Calculated properties

| Compound | Space group | System | Theory | Remark | Result |
|---|---|---|---|---|---|
| isolated system of one neutral helium atom and one neutral zinc atom | - | lowest electronic state found, spin-unrestricted | scalar-relativistic r2SCAN | - | ⟨S**2⟩ at r = 0.25 Å 2.00; ⟨S**2⟩ at r = 0.3 Å 2.00; ⟨S**2⟩ at r = 0.35 Å 2.00; ⟨S**2⟩ at r = 0.4 Å 2.00; ⟨S**2⟩ at r = 0.45 Å 2.00; ⟨S**2⟩ at r = 0.5 Å 2.00 |
| amorphous-phase HfSiO$_{4}$ | - | reaction Hf-O + H2O → Hf-OH + H-O of one molecule with one Hf-O bond, mean over 3 typical bonds | r2SCAN+rVV10 | this method missed its lab check on reaction energies; a learned potential made the glass; the search is unsure in glasses with a metal; many such bonds gave no path; at some sites the attacked bond doesn't fully break | reaction energy relative to the gas-phase molecule and the pristine glass (negative = exothermic) -0.20 eV |
| Ti substituting for Si at the (101) twin boundary in C54 TiSi2 | - | one antisite atom per 0.80 nm², with a the shortest axis and c the longest | r2SCAN | not checked against measurements; the host has moments that may be an artifact | Rice-Wang change in reversible work of separation per antisite atom (negative if embrittling), antisite atom at its energetically preferred site on either cleaved surface -0.79 eV; change in work of separation normalized by interface area, antisite atom at its most stable site on either fracture surface -0.16 J/m2; free-surface segregation energy in TiSi$_{2}$, antisite at its most stable site on either fracture surface, referenced to a bulk substitutional site (negative if bound) -1.47 eV |
| formation of the SiF$_{3}$⁻ fragment ion from gas-phase (SiF$_{3}$)$_{2}$O⁻ by neutral loss of SiF$_{3}$O | - | parent molecule: hexafluorodisiloxane | ωB97M-V//ωB97X-D3(BJ) | not checked against measurements; the ion is at best metastable | energy change on dissociation at 0 K 3.83 eV |
| w-Al$_{0.67}$Sc$_{0.33}$N with 12.5% Si and 4.17% compensating vacancies on the cation sublattice | - | stress-free, one quasi-random Al24Sc16Si6N48 cell, uniform polarization reversal through the layered hexagonal structure | HSE06 on r2SCAN+rVV10 geometries | not checked against measurements | energy barrier to polarisation reversal, ΔE$_{b}$ 124.8 meV per formula unit |
| ZrRhGe | Pnma, #62 | r2SCAN structure, axes b < a < c | HSE06 | - | G/A (ballistic) across (111) 0.441 ×10¹⁵ S/m² |
| porous organosilicate glass (SiCOH) with two methyl groups to three Si (modelled as Si27C18O45H54) | - | one triplet O2 molecule, at one cell's bottleneck, centred 2.66 Å from the nearest atom of the undisturbed glass, closest contact O to H 2.69 Å | transition-state theory on r2SCAN+rVV10 | not checked against measurements; the glass is a bond-switching model; the search can miss sites where the gas takes an electron or reacts; may be far too high, as there is hardly a barrier; the top is approximate, as no saddle converged; uncertain by an order of magnitude or more; a real film may be far more permeable | log10(P in mol/m/s/Pa) for the given cell, dilute-gas regime, 25 °C -11.5; log10(P in mol/m/s/Pa) for the given cell, dilute-gas regime, 200 °C -11.9; log10(P in mol/m/s/Pa) for the given cell, dilute-gas regime, 400 °C -12.0 |
| amorphous-phase As$_{2}$Se$_{3}$ | - | reaction As-Se + H2O → As-OH + H-Se of one molecule with one As-Se bond, at one 2.52 Å bond picked for a low transition state, with the attacked As bonded to 3 Se, and the leaving Se to 2 As at an angle of 87° to the bond, with the molecule beside it, before it reacts | r2SCAN+rVV10 | a learned potential made the glass | q$_{Bader}$(attacked As) 0.55 e; Bader charge of the leaving selenium -0.38 e; net Bader charge on the reacting molecule's O -1.26 e; AIM charge on the hydrogen atom being transferred 0.61 e |
| diamond (C) | - | nickel at a substitutional site, charge -1, 3 unpaired electrons | r2SCAN | - | isotropic on-site force constant of Ni 37.2 eV/Å² |
| SiO$_{2}$ (amorphous, Si:OH = 6:1, model formula Si$_{36}$O$_{75}$H$_{6}$) | - | reaction Si-O + NH3 → Si-NH2 + H-O of one molecule with one Si-O bond, at one 1.64 Å bond picked for a low transition state, with the attacked Si bonded to 4 O, and the leaving O to 2 Si at an angle of 120° to the bond | PBE0-D3(BJ) on r2SCAN+rVV10 geometries | not checked against measurements; the glass is a bond-switching model | insertion energy of the intact molecule from the gas phase to a site beside the bond in the empty glass -0.60 eV |
| hydroxylated α-quartz SiO$_{2}$(0001) (9.7 geminal silanols/nm²) | - | etch step (*O)SiF3 + CF4(g) → *OCF3 + SiF4(g) (CF4 breaking the last Si-O back bond; once the site has reacted with 1 HF), 1.44 nm² cell | r2SCAN+rVV10 | - | length of the newly formed O–C bond in the product 1.31 Å |
| InGaZnO$_{4}$ with an amorphous structure | - | O atom (neighbours Ga at 1.85 Å (which has 4 O), Zn at 1.94 Å (4 O), Zn at 1.98 Å (4 O); 2.39 Å from the defect) at interstitial H (charge 0; as H on metal; nearest metals Zn at 2.0 Å, Ga at 2.3 Å, Ga at 2.5 Å, Zn at 2.6 Å and Zn at 2.7 Å) | LAK on r2SCAN geometries | a learned potential made the glass; the structure isn't a minimum in HSE06; this form is never the stable one in HSE06 | s-orbital spin population in the atom's PAW sphere 0.003 electrons; spin-up minus spin-down p occupancy of the atom's PAW sphere 0.052 electrons |
| TiAl | P4/mmm, #123 | randomly placed interstitial O atoms, 11.8 per 100 lattice sites | PBEsol | - | typical O–O NN distance 2.96 Å; typical nearest-neighbor distance from O to Al 1.84 Å; typical nearest-neighbor distance from O to Ti 2.05 Å; typical Al–Al NN distance 2.78 Å; typical nearest-neighbor distance from Al to Ti 2.79 Å; typical Ti–Ti NN distance 2.78 Å |
| [Ce(C$_{3}$H$_{2}$O$_{4}$)(H$_{2}$O)$_{8}$]⁺(aq) | - | tricapped trigonal prismatic, doublet, ligand bound by 1 carboxyl O; ligand, in any protonation state: malonate | ωB97M-V/SMD//B3LYP-D4 with no outer waters | - | Wiberg bond order of the Ce–O(carboxyl) bond 0.41; min. Ce–O(aqua) Wiberg bond order (WBO) 0.26; largest Ce–O(water) Wiberg bond index 0.31 |
| gas-phase reaction SiF3CH3 → SiF3CH2 + H | - | - | RPBE//PBE0-D3(BJ) | not checked against measurements | reaction enthalpy at 298 K 408.2 kJ/mol |
| fluorinated α-Al$_{2}$O$_{3}$(0001) with 15.3 F/nm² | - | ligand transfer F* + BCl3 → Cl* + BFCl2, which hands Cl to a top Al atom (originally bonded to 3 O and 3 F; already with 1 Cl in place of as many F), 1.37 nm² cell | rev-vdW-DF2//r2SCAN+rVV10 | not checked against measurements; a surface atom is also pulled from its site | E(adsorbed products) − E(separated reactants) 1.65 eV |